First-principles data

B3LYP-D4/C-PCM with 12 explicit outer waters gives [ReO<sub>3</sub>F(OH)]⁻ in aqueous solution (TBP geometry, singlet) an average Re–F bond length of 2.121 Å, a Re–oxo bond length (avg.) of 1.725 Å, an average Re–O distance to the hydroxo ligands of 1.894 Å, a number of hydrogen bonds donated to outer-sphere water molecules of 1 and a number of HOH···solute hydrogen bonds from the outer waters of 5.

B3LYP-D4/C-PCM with 12 explicit outer waters gives [ReOF<sub>5</sub>(H<sub>2</sub>O)](aq) (pentagonal-bipyramidal geometry, singlet state) (remark: a species often fell apart among outer waters) an average Re–F bond length of 1.914 Å, a Re–oxo bond length (avg.) of 1.678 Å, a ⟨r(Re–OH2)⟩ of 2.072 Å, a number of hydrogen bonds donated to outer-sphere water molecules of 2 and a number of HOH···solute hydrogen bonds from the outer waters of 1.